DFT results

## monoclinic Na$_3$LiPa$_2$Se$_6$ (C2/m)
r²SCAN+rVV10 shifted to the HSE06 gap results
calculated optical absorption onset relative to E$_g$: 0.00 eV
lowest photon energy with direct absorption coefficient α$_{dir}$ ≥ 10 μm⁻¹: 4.21 eV
optical absorption coefficient for vertical transitions at a wavelength of 589 nm: 0.00 per μm
η$_{max}$ of an ideal 0.5 μm thick solar cell (direct transitions only): 12.5 %